- initially bare Cu(110), then modified (added Br: 8.4 per nm²), recoil ejection of Br from the surface, kick along the outward normal to the Br atom, which has 5 Br-Cu bonds to the surface and lies 0.16 Å below the highest atom, 0.72 nm² cell at 0 K: r2SCAN+rVV10 on r2SCAN geometries (remark: the same calculation in r2SCAN missed its lab check on differences between elements' cohesive energies) unrelaxed removal energy of neutral Br (all atoms fixed) 3.08 eV